Calculated properties

Q: What does PBEsol give for ThGeSe [I4/mmm]?
A: The volume per atom is 23 Å³ per atom.

Q: What does LDA give for Ag$_{2}$CdSe$_{4}$ [I4$_{1}$/a] (at a pressure of 2 GPa) (remark: doubtful: the cell's symmetry or starting geometry may have kept it from a lower structure)?
A: The volume per atom is 21 Å³ per atom.